Calculated properties

With optB88-vdW//rev-vdW-DF2, we obtain for the reaction Ti(CH3)(Cp)* → Ti(CH3)* + (Cp)* on N/Ti-terminated TiN(100) (remark: this method puts whole depositions too far uphill) a reaction energy at infinite separation of the adsorbed species of 1.88 eV.
With optB88-vdW//rev-vdW-DF2, we obtain for the ligand-loss step on Al/Sc-terminated Al<sub>3</sub>Sc(111) (Sc(CH<sub>3</sub>CH(CH<sub>2</sub>)CH<sub>3</sub>)I2* → ScI<sub>2</sub>* + CH<sub>3</sub>CH(CH<sub>2</sub>)CH<sub>3</sub>*) (remark: this method puts whole depositions too far uphill) a reaction energy at infinite separation of the adsorbed species of 0.31 eV.
Calculations on the etch step (*Si)2(*SiCl)Si• + F2(g) → (*Si)2(*SiCl)SiF + F(g) (the dangling bond taking F from F2) on Si(100)-(2×1) slab fully Cl-capped at the dimers, one Cl per dimer atom (in-plane supercell area: 1.18 nm2) with HSE06-D3(BJ)//r²SCAN+rVV10 with a ωB97M-V cluster correction (remark: not checked against measurements; its electronic state is in doubt; other bonds change too) yield an energy of the adsorbed products relative to the separated reactants, before desorption of -7.68 eV and a desorption energy (E<sub>des</sub>) of the gas-phase product of 3.41 eV.
Calculations on the reaction Si-H + CH3OH → Si-OCH3 + H2 of one molecule with one Si-H bond in a-SiCN:H with 39 at.% H (modeled as Si<sub>36</sub>N<sub>22</sub>C<sub>28</sub>H<sub>54</sub>) (avg. over 3 typical bond sites) with PBE0-D3(BJ) on r²SCAN+rVV10 geometries (remark: the same calculation in r2SCAN+rVV10 missed its lab check on reaction energies; the glass is a bond-switching model) yield a reaction energy ΔE (from the isolated molecule and bare glass, byproduct released as gas, negative if favorable) of -0.91 eV.
With HSE06-D3(BJ)//r²SCAN+rVV10, we obtain for the reaction O-H* + Ru(EtCp)2 → O-Ru(EtCp)* + EtCpH (Ru(EtCp)2 = bis(ethylcyclopentadienyl)ruthenium) at a full inhibitor layer of acetic acid (bound by AcOH + OH* → C2H3O2* + H2O; 6.7 per nm²), less one molecule per cell, on a-HfO<sub>2</sub> with a surface OH coverage of 6.7 per nm² (1.19 nm² periodic slab model) (remark: not checked against measurements; a surface atom is drawn up, over an unknown barrier; one patch of a glass that a learned potential made; other bonds change too) a reaction energy from the separated reactants to the adsorbed products of 1.66 eV and a reaction energy from the separated reactants to the separated products of 2.65 eV.
With rev-vdW-DF2//r²SCAN+rVV10, we obtain for the reaction N-H* + Mo(cht)(CO)3 → N-Mo(CO)3(cht·H)* (Mo(cht)(CO)3 = tricarbonyl(cycloheptatriene)molybdenum) on amorphous Si<sub>3</sub>N<sub>4</sub> with 4.3×10¹⁴ cm⁻² NH<sub>2</sub> and 4.3×10¹⁴ cm⁻² NH (1.16 nm² periodic slab model) (remark: not checked against measurements; its edge-sharing tetrahedra may be unusually reactive; one patch of a glass that a learned potential made; the slab has a lower form) a reaction energy from the separated reactants to the adsorbed products of 0.44 eV.
Calculations on the elementary step CH<sub>3</sub>NHCH* + * → CH<sub>3</sub>NHC* + H* on Ni(111) with RPBE//rev-vdW-DF2 (remark: not checked against measurements) yield a reaction energy at infinite separation of the adsorbed species of -0.79 eV.
With RPBE//rev-vdW-DF2, we obtain for MoF* + H* -> Mo* + HF* on molybdenum(110) (remark: this method puts whole depositions too far uphill) a reaction energy at infinite separation of the adsorbed species of 1.87 eV.
With rev-vdW-DF2//r²SCAN+rVV10, we obtain for the reaction O-[C3H9Si]* + Hf(NMe2)4 → O-Hf(NMe2)3* + [C3H9Si]NMe2 (Hf(NMe2)4 = tetrakis(dimethylamido)hafnium) at a full inhibitor layer of (dimethylamino)trimethylsilane (bound by SiMe3(NMe2) + H* → SiC3H9* + C2H7N; 2.7 per nm²) on amorphous MoO<sub>3</sub> surface bearing 4.1 OH groups per square nanometer, a model of the native oxide on Mo metal (1.46 nm² periodic slab model) (remark: not checked against measurements; one patch of a glass that a learned potential made) a reaction energy from the separated reactants to the adsorbed products of 0.36 eV.
With optB88-vdW//r²SCAN+rVV10, we obtain for the reaction [C4H9S]* + MoCl5 → Cl* + [C4H9S]MoCl4 at a full inhibitor layer of butanethiol (bound by BuSH + OH* → C4H9S* + H2O; 3.0 per nm²), less one molecule per cell, on hydroxylated m-ZrO<sub>2</sub>(-111) with 4.5 bridging OH/nm² (1.33 nm² periodic slab model) (remark: not checked against measurements; in the adsorbed product the ligand only bridges to the surface) a reaction energy from the separated reactants to the adsorbed products of -2.22 eV.
With RPBE//rev-vdW-DF2, we obtain for the elementary step CH<sub>3</sub>CH<sub>2</sub>OH* + F* → CH<sub>3</sub>CH<sub>2</sub>O* + HF* on Rh(111) (remark: not checked against measurements) a reaction energy at infinite separation of the adsorbed species of -0.15 eV.
With rev-vdW-DF2, we obtain for the reaction Ti(N(CH3)2)2Cl2* + Al(CH3)2* → Ti(N(CH3)2)2Cl* + Al(CH3)2Cl* on Al-terminated γ-TiAl(110) (remark: this method puts whole depositions too far uphill) a reaction energy at infinite separation of the adsorbed species of -0.12 eV.
Calculations on CHNC* → CH* + CN* on Ir(111) with rev-vdW-DF2 (remark: not checked against measurements) yield a reaction energy at infinite separation of the adsorbed species of -0.62 eV.
Calculations on the reaction HCHO* → CH2* + O* on Si-terminated IrSi(011) (axes b < a < c) with rev-vdW-DF2 (remark: not checked against measurements) yield a reaction energy at infinite separation of the adsorbed species of 0.39 eV.
With r²SCAN+rVV10//rev-vdW-DF2, we obtain for the reaction CoO(Cp)* → Co(Cp)* + O* on Co(0001) (remark: this method puts whole depositions too far uphill) a reaction energy at infinite separation of the adsorbed species of 0.08 eV.
Calculations on the reaction OH* + nPrCOOH → C4H7O2* + H2O (nPrCOOH = butanoic acid) on a-SiO<sub>2</sub> with a surface OH coverage of 4.1 per nm² (1.45 nm² periodic slab model) with rev-vdW-DF2//r²SCAN+rVV10 (remark: not checked against measurements; one patch of a glass that a learned potential made; the slab has a lower form) yield a reaction energy from the separated reactants to the adsorbed products of -0.63 eV, a reaction energy from the separated reactants to the separated products of -0.03 eV and a product desorption energy of 0.61 eV.
Calculations on the reaction Hacac* → acac* + H* on Co/Si-terminated CoSi(100) (Hacac: acetylacetone (enol), acac: acetylacetonate) with rev-vdW-DF2 (remark: not checked against measurements) yield a reaction energy at infinite separation of the adsorbed species of -0.29 eV.
With HSE06-D3(BJ)//r²SCAN+rVV10, we obtain for the reaction O-H* + MoOCl4 → O-MoOCl3* + HCl at a full inhibitor layer of ethanol (bound by EtOH + OH* → C2H5O* + H2O; 5.4 per nm²), less one molecule per cell, on amorphous Al2O3 with 7.2 OH per nm² (1.11 nm² cell) (remark: not checked against measurements; one patch of a glass that a learned potential made; the slab has a lower form) a reaction energy from the separated reactants to the adsorbed products of 0.33 eV and a reaction energy from the separated reactants to the separated products of -0.21 eV.
Calculations on the reaction Mo(N(CH3)2)2N* + H* → Mo(N(CH3)2)N* + HN(CH3)2* on Mo/N-terminated β-Mo2N(001) with optB88-vdW//rev-vdW-DF2 (remark: this method puts whole depositions too far uphill) yield a reaction energy at infinite separation of the adsorbed species of 0.71 eV.
Calculations on the reaction AlH2(EtCp)* → AlH2* + (EtCp)* on Al-terminated RuAl(100) with RPBE//rev-vdW-DF2 (remark: this method puts whole depositions too far uphill) yield a reaction energy at infinite separation of the adsorbed species of 0.17 eV.
With HSE06-D3(BJ)//r²SCAN+rVV10, we obtain for the reaction C2H5* → H* + C2H4(g) (β-hydride elimination; the group's β H atom goes to a surface Ge atom that is two bonds from its site) at the two atoms of one dimer (Ge-C2H5 and Ge-H) on Ge monolayer on Si(001)-(2×1), bare except at the reaction site (2.36 nm² simulation cell) (remark: not checked against measurements; a state with two lone dangling bonds may have a lower, spin-polarized form; its electronic state is in doubt) a reaction energy ΔE<sub>r</sub> to the isolated products of 2.10 eV and an E<sub>des</sub> of the gaseous product of 0.67 eV.
With rev-vdW-DF2//r²SCAN+rVV10, we obtain for the reaction TiCl4 → TiCl3* + Cl* (dissociative adsorption) on clean (0001) surface of Ru (1.01 nm² simulation cell) (remark: not checked against measurements; other bonds change too) a product energy referenced to the separated reactants of -2.93 eV.
Calculations on CH<sub>3</sub>N(CH<sub>3</sub>)CH<sub>2</sub>CN(CH<sub>3</sub>)CH<sub>3</sub>(a) → CH<sub>3</sub>N(CH<sub>3</sub>)CH<sub>2</sub>C(a) + N(CH<sub>3</sub>)<sub>2</sub>(a), NiAl(110), Al/Ni termination with optB88-vdW//rev-vdW-DF2 (remark: not checked against measurements) yield a reaction energy at infinite separation of the adsorbed species of -0.24 eV.
Calculations on the reaction Al(Cp)* → Al* + (Cp)* on Al-terminated θ-CuAl2(001) with rev-vdW-DF2 (remark: this method puts whole depositions too far uphill) yield a reaction energy at infinite separation of the adsorbed species of -0.37 eV.
With RPBE//rev-vdW-DF2, we obtain for the reaction CH2N* → HCN* + H* on Si-terminated hexagonal MoSi2(10-11) (remark: not checked against measurements) a reaction energy at infinite separation of the adsorbed species of -0.08 eV.
With rev-vdW-DF2//r²SCAN+rVV10, we obtain for the reaction O-H* + HfCl4 → O-HfCl3* + HCl (first ligand exchange) on hydroxylated bixbyite In<sub>2</sub>O<sub>3</sub>(111), OH_br density = 3.4 nm⁻² (br = bridging) (1.78 nm² simulation cell) (remark: not checked against measurements; other bonds change too) a reaction energy from separated reactants to separated products of -0.67 eV, an E(adsorbed products) − E(separated reactants), before desorption of -0.93 eV and an E<sub>des</sub> of the gaseous product of 0.26 eV.
Calculations on the reaction O-H* + Ru(EtCp)2 → O-Ru(EtCp)* + EtCpH (Ru(EtCp)2 = bis(ethylcyclopentadienyl)ruthenium) at a full inhibitor layer of bis(dimethylamino)dimethylsilane (bound by SiMe2(NMe2)2 + H* → SiC4H12N* + C2H7N; 2.0 per nm²), less one molecule per cell, on amorphous TiO2 with 4.1 OH per nm² (1.46 nm² cell) with rev-vdW-DF2//r²SCAN+rVV10 (remark: not checked against measurements; one patch of a glass that a learned potential made) yield a reaction energy from the separated reactants to the adsorbed products of 0.10 eV and a reaction energy from the separated reactants to the separated products of 1.58 eV.
With rev-vdW-DF2//r²SCAN+rVV10, we obtain for the reaction [C4H9S]* + Hf(NEtMe)4 → NEtMe* + [C4H9S]Hf(NEtMe)3* (Hf(NEtMe)4 = tetrakis(ethylmethylamido)hafnium) at a full inhibitor layer of butanethiol (bound by BuSH → C4H9S* + ½ H2; 6.1 per nm²), less one molecule per cell, on bare copper(111) (1.48 nm² periodic slab model) (remark: not checked against measurements; a product has no bond to the surface, and might desorb; a surface atom is drawn up, over an unknown barrier) a reaction energy from the separated reactants to the adsorbed products of 1.41 eV.
With optB88-vdW//rev-vdW-DF2, we obtain for the reaction Hf(NH2)I2* → Hf(HI)(NH)I* on Hf/N-terminated HfN(100) (remark: this method puts whole depositions too far uphill; the program warned about an electronic state) a reaction energy at infinite separation of the adsorbed species of 2.10 eV.
Calculations on Al(CH<sub>3</sub>CH(CH<sub>2</sub>)CH<sub>3</sub>)2I* → Al(CH<sub>3</sub>CH(CH<sub>2</sub>)CH<sub>3</sub>)2* + I* on the Al-terminated Al<sub>3</sub>Ti(110) surface with optB88-vdW//rev-vdW-DF2 (remark: this method puts whole depositions too far uphill) yield a reaction energy at infinite separation of the adsorbed species of -0.18 eV.
With rev-vdW-DF2, we obtain for the reaction RhF* + H* → Rh* + HF* on Si-terminated MnP-type RhSi(011) (axes b < a < c) (remark: this method puts whole depositions too far uphill; a bond is so stretched that an adsorbate may be little more than its pieces) a reaction energy at infinite separation of the adsorbed species of 0.74 eV.
With rev-vdW-DF2//r²SCAN+rVV10, we obtain for the reaction O-H* + Ru(tmm)(CO)3 → O-Ru(CO)3(tmm·H)* (Ru(tmm)(CO)3 = tricarbonyl(trimethylenemethane)ruthenium) at a full inhibitor layer of bis(dimethylamino)dimethylsilane (bound by SiMe2(NMe2)2 + H* → SiC4H12N* + C2H7N; 1.9 per nm²), less one molecule per cell, on disordered RuO<sub>2</sub>/Ru(0001) with 3.8 OH nm⁻², a stand-in for ruthenium's native oxide (1.57 nm² periodic slab model) (remark: not checked against measurements; its electronic state is in doubt; one patch of a glass that a learned potential made; other bonds change too) a reaction energy from the separated reactants to the adsorbed products of -0.81 eV.